Simulation summary

antipolar orthorhombic (Pbca) HfO2 with C on 1.56% of the anion sites and compensating vacancies on 1.56% of the O sites, stress-free, Hf32CO62 cell by r2SCAN+rVV10 => mean Bader charge of Hf 2.71 e, mean Bader charge of O -1.37 e, mean Bader charge of C -1.97 e
monoclinic (P21/c) Hf0.5Zr0.5O2 with Ga on 12.5% of the cation sites and compensating vacancies on 3.12% of the O sites, clamped to the polar phase's (111) plane at 0% biaxial strain, in its own lowest orientation, one quasi-random Hf14Zr14Ga4O62 cell by r2SCAN+rVV10 (remark: the monoclinic phase is strongly distorted) => mean Bader charge of Hf 2.73 e